Computed values

compound  space group  system  experiment  functional  result
Co2SrP2  I4/mmm  Sb replacing P (Sb_P), Sb doping level: 10%  -  PBEsol  lattice parameter a 3.779 Å; lattice parameter c 11.48 Å; average distance from the dopant site to its 4 nearest neighbors 2.466 Å; change in average atomic volume 3.078 %
delta′-Ti2N  I41/amd  (001) surface, 4.4 Å film  -  PBE  electronic density of states near the Fermi level (within about 0.2 eV) 0.577 states/eV per atom
RuScP  P-62m  -  -  rSCAN  electronic density of states near the Fermi level (within about 0.4 eV) 0.333 states/eV per atom
(100) ZrHfN surface  Cmmm  11.2 Å slab  -  AM05  theoretical electronic band gap 0.0 eV
InAlPSb  R3m  -  -  PBE  electronic density of states near the Fermi level (within about 0.4 eV) 0.417 states/eV per atom
(11-20) R8 Ge surface  R-3  slab thickness 7.4 Å, H-passivated  -  PBEsol  film thickness t between the outermost non-hydrogen atom centers 6.828 Å; smallest separation between two non-hydrogen atoms 2.408 Å
AlLaO3  Imma  -  AlLaO3 (perovskite, R-3c): formation enthalpy = -1801.6 kJ/mol (298 K)  SevenNet-0 (machine-learned potential)  formation energy -3.3 eV per atom
BaSr2ZrTi2O9  P-3m1  -  -  PBEsol  max. Γ phonon freq. (computed cell) 824.7 cm⁻¹
Cd2SrPAs  P4mm  Ga replacing Cd (Ga_Cd), 1 out of 12  -  PBEsol  theoretical widest DOS gap near the Fermi level EF 0.324 eV; theoretical energy gap between occupied and unoccupied states 0.000 eV
ordered Si0.5Ge0.375Sn0.125  Pm  -  -  r2SCAN  volume 23 Å³/atom
LiNa2SbO4  P-6m2  neutral Li antisite on the Na site (Li_Na), 32-atom supercell, -1% in-plane biaxial strain, (0001)-oriented in the ordered crystal's frame  -  PBEsol  average outward relaxation of the first-neighbor shell around the defect -0.175 Å; maximum host-atom displacement Δr_max 0.218 Å
GaB6As  C2  neutral As antisite on the Ga site (As_Ga) (site 1 of 2), 32-atom supercell, referenced to the pure elements  -  r2SCAN  E_form -1.0 eV
(0001) dhcp Al surface  -  16.6 Å slab  -  LDA  electronic density of states near the Fermi level (within about 0.2 eV) 0.429 states/eV per atom
LiAlO2  P41212  neutral O vacancy, 32-atom cell, from the pure elements  -  PBEsol  E_form 6.3 eV
(001) rutile HfO2 surface  -  8.0 Å slab  -  CHGNet 0.3.0 (machine-learned potential)  E_surf 1.7 J m-2
(0001) AuAg3S2 surface  R32  5.5 Å slab  -  HSE06@PBE  theoretical electronic band gap 1.5 eV
(010) TiZnO3 surface  Pna2_1  10.2 Å slab  bulk TiZnO3 (R-3): band gap = 3.06 eV  HSE06  theoretical electronic band gap 4.2 eV
(10-11) IrRu surface  R-3m  4.7 Å slab  -  PBE  E_surf 2.7 J m-2
PbTiK8O8  P1  -  -  WC  theoretical electronic band gap 2.0 eV
(100) PbSnBa2O6 surface  I4/m  11.8 Å slab  -  r2SCAN  ionisation energy 6.2 eV
CdZn4S5  R3m  (11-20) surface, 5.8 Å film  -  PBEsol  E_vac − E_CBM 3.7 eV
C  Fmmm  2D sheet, layer count 2  -  r2SCAN+rVV10  cleavage energy 0.4 J m-2
C15 Co2Ta  Fd-3m  Fe replacing Co (Fe_Co), 1 out of 16  -  PBE  electronic density of states near the Fermi level (within about 0.4 eV) 1.423 states/eV per atom; spin polarisation of the electronic states near the Fermi level -13.21 %; maximum site-projected spin moment 1.657 μB
Sn3GeO8  P2/m  -  -  PBEsol  volume 12 Å³/atom